First-principles data

Compound & System & Theory & Remark & Transition level above valence band of GaN (+2/+1) [eV] \\
\hline
O on N's site with added H near the interface of Si3N4 on the polar faces of GaN & 1.4 Å deep in GaN, interface 1, Ga-face (0001) GaN/Si$_3$N$_4$ & HSE & one site in one model; one charge is only metastable; includes a wider rearrangement of the stack; its depth differs with its charge; this method missed its lab check & 4.56 \\